DFT results

Formula & Symmetry & Functional & Result \\
\hline
Ba4RhAu & C2/m & DFT (PBEsol) & energy of formation -0.34 eV per atom \\
C4H4Cl2 & P-1 & DFT (LDA) & mean electron mass 1.49 electron masses \\